Computed values

* W2O3 (tungsten oxide) (R-3c): r2SCAN+U magnetization M 0.00 μB/atom
* Ta3Al2C (P4132): r²SCAN mass density 11.50 g/cm³, ΔE vs. competing phases -3 meV/atom, cohesive energy 6.97 eV/atom, electronic DOS g(E_F) 0.28 per eV per atom
* tetragonal TiBaO3: an independent-particle absorption spectrum (r2SCAN+rVV10, shifted to HSE06's gap) calculated optical absorption edge minus bandgap 0.39 eV, Δn at 589 nm 0.063, refractive index n (λ = 589 nm) 2.33; vs experiment: size of the birefringence = 0.07 (single crystal), refractive index = 2.39 (single crystal, wavelength not explicitly stated)
* NbZn2 (P63/mmc), (10-10) surface: r²SCAN surface formation energy 2.05 J/m^2